BrI4Rb5 [Immm]; r²SCAN+rVV10; mean Bader charge (Rb) 0.83 e; mean Bader charge (I) -0.82 e; mean Bader charge (Br) -0.85 e
AtFRa [P4/nmm]; r²SCAN+rVV10; mean electron mass 0.22 electron masses
AsPt5Ti [P4/mmm]; r2SCAN; sizes of spin moments (with spin-orbit coupling, Ti) 0.03 μB
BaGeNi2 [R-3m]; r2SCAN; reflectance (450 nm) 45 %; reflectance (550 nm) 47 %; reflectance (633 nm) 50 %; reflectance (650 nm) 51 %